First-principles data

| formula | symmetry | method | result |
|---|---|---|---|
| Au4In3Sb | Pmm2 | DFT-r2SCAN | states at the Fermi level per eV per atom of its element (Au 5d) 0.080; states at the Fermi level per eV per atom of its element (In 5s) 0.12; states at the Fermi level per eV per atom of its element (In 5p) 0.30; states at the Fermi level per eV per atom of its element (Sb 5s) 0.055; states at the Fermi level per eV per atom of its element (Sb 5p) 0.56 |
| Ca2Cu17 | R-3m, #166 | DFT-r2SCAN | states at the Fermi level per eV per atom of its element (Ca 3d) 0.27; states at the Fermi level per eV per atom of its element (Cu 3d) 0.089 |
| LaNi9Si4 | I4/mcm | DFT-r2SCAN | states at the Fermi level per eV per atom of its element (La 5d) 0.63; states at the Fermi level per eV per atom of its element (La 4f) 0.080; states at the Fermi level per eV per atom of its element (Ni 3d) 0.68; states at the Fermi level per eV per atom of its element (Si 3p) 0.40 |
| La6As4P | Cmcm, #63 | r²SCAN+rVV10 | states at the Fermi level per eV per atom of its element (La 5d) 0.61; states at the Fermi level per eV per atom of its element (La 4f) 0.060; states at the Fermi level per eV per atom of its element (As 4s) 0.003; states at the Fermi level per eV per atom of its element (As 4p) 0.058; states at the Fermi level per eV per atom of its element (P 3p) 0.061 |